Simulation summary

PBE gives Ga2AlN3 in No. 9 (-0.5% uniaxial strain along [100]) a harmonic average of the effective mass of holes over crystal directions of 0.481 mₑ, a strain energy E_s of 0.233 meV/atom and a σ (uniaxial, tension positive) of -1.304 GPa.
LDA predicts that GeSiO4 in No. 109 (on the lattice of SnSiO4) has a harmonic average of the effective mass of holes over crystal directions of 1.442 mₑ.
PBEsol gives a 2D sheet of Sn3CdO4 (+1% uniaxial strain in its plane, at right angles to a shortest lattice vector) (remark: doubtful) a harmonic average of the effective mass of holes over crystal directions of 3.697 mₑ.
PBE predicts that SnSi3O8 in No. 25 (-1% uniaxial strain along [001]) has a harmonic average of the effective mass of holes over crystal directions of 1.464 mₑ, a strain energy E_s of 1.386 meV/atom and a σ (uniaxial, tension positive) of -4.859 GPa.
vdW-DF2 gives PtZrS4 in No. 10 a harmonic average of the effective mass of holes over crystal directions of 0.638 mₑ.
LDA predicts that Ga5In3Se6S2 in No. 156 has a harmonic average of the effective mass of holes over crystal directions of 0.207 mₑ.
PBE+rVV10L gives Mo3WS6Se2 in No. 25 a harmonic average of the effective mass of holes over crystal directions of 0.802 mₑ.
LDA gives rock-salt MgS in Fm-3m (+2% biaxial strain in the (001) plane, other dimensions held) a harmonic average of the effective mass of holes over crystal directions of 0.478 mₑ, a strain energy E_s of 8.128 meV/atom and an avg. in-plane stress (+ = tension) of 3.664 GPa.
optB88-vdW predicts that BiSbS3 in No. 5 (+3% biaxial strain in the (001) plane, other dimensions held) has a harmonic average of the effective mass of holes over crystal directions of 0.724 mₑ.
rev-vdW-DF2 gives Sn6O5Se in Amm2 a harmonic average of the effective mass of holes over crystal directions of 0.358 mₑ.
GLLB-SC predicts that Si5Ge3 in P-43m has a harmonic average of the effective mass of holes over crystal directions of 0.180 mₑ.
PBEsol gives hafnium zirconate (HfZrO4) in No. 166 a harmonic average of the effective mass of holes over crystal directions of 0.703 mₑ.
PBEsol gives Ga5ScN6 in R3 (on the lattice of Ga5AlN6) a harmonic average of the effective mass of holes over crystal directions of 0.611 mₑ.
r²SCAN predicts that WGeSi2O8 in P3m1 has a harmonic average of the effective mass of holes over crystal directions of 2.224 mₑ.
PBE predicts that HfTiO4 in P-421m has a harmonic average of the effective mass of holes over crystal directions of 2.491 mₑ.
PBEsol predicts that ZnSr2H6 in No. 139 has a harmonic average of the effective mass of holes over crystal directions of 0.250 mₑ.
PBE gives CaSr2TeO6 in No. 12 (remark: doubtful) a harmonic average of the effective mass of holes over crystal directions of 2.091 mₑ.
SCAN gives SnZrGe2O8 in No. 65 a harmonic average of the effective mass of holes over crystal directions of 1.565 mₑ.
LDA predicts that GaInSc2O6 in No. 146 (-1.5% uniaxial strain along [1-100]) (remark: doubtful) has a harmonic average of the effective mass of holes over crystal directions of 1.679 mₑ.
PBEsol predicts that AlInO3 in No. 161 (remark: doubtful) has a harmonic average of the effective mass of holes over crystal directions of 2.553 mₑ.
GFN1-xTB (tight binding) predicts that GeSi7C8 in No. 156 (-0.75% uniaxial strain along [0001]) has a harmonic average of the effective mass of holes over crystal directions of 1.107 mₑ, a strain energy E_s of 0.852 meV/atom and a σ (uniaxial, tension positive) of -3.205 GPa.
PBEsol gives a sheet of In2Ga4Se3S3 (+1.5% uniaxial strain along a shortest lattice vector) a harmonic average of the effective mass of holes over crystal directions of 2.576 mₑ, a strain energy E_s of 1.274 meV/atom and a 2D uniaxial stress σ (positive in tension) of 0.973 N/m.
r²SCAN gives Si3Ge3N8 in C2 (remark: doubtful) a harmonic average of the effective mass of holes over crystal directions of 1.389 mₑ.
PBE predicts that AlGa3InP5 in No. 160 has a harmonic average of the effective mass of holes over crystal directions of 0.268 mₑ.
r²SCAN gives Cs3ZnBr5 in I4/mcm (-3% biaxial strain in the (001) plane) (remark: doubtful) a harmonic average of the effective mass of holes over crystal directions of 1.978 mₑ.
PBE+D3(BJ) predicts that AuAgO8Br2 in R3m (at 1.5 GPa) (remark: doubtful: the gap is so narrow that the bands may be inverted) has a harmonic average of the effective mass of holes over crystal directions of 0.309 mₑ.
PBEsol gives AlInGa3N5 in No. 8 a harmonic average of the effective mass of holes over crystal directions of 0.582 mₑ.
PBE predicts that Tl3AsSe3 in R3m has a harmonic average of the effective mass of holes over crystal directions of 0.458 mₑ.
WC predicts that HfZr2TiO8 in Cm has a harmonic average of the effective mass of holes over crystal directions of 3.106 mₑ.
r2SCAN+D3(BJ) gives TeI2 in P42/mnm a harmonic average of the effective mass of holes over crystal directions of 0.842 mₑ.
PBEsol gives Cd5S3Se2 in No. 160 (+3% biaxial strain in the (0001) plane) a harmonic average of the effective mass of holes over crystal directions of 0.216 mₑ, a strain energy E_s of 12.62 meV/atom and an avg. in-plane stress (+ = tension) of 2.687 GPa.
LDA gives Ga4TeSe3 in No. 164 (P-3m1 order with 17% unlike pairs) a harmonic average of the effective mass of holes over crystal directions of 0.137 mₑ.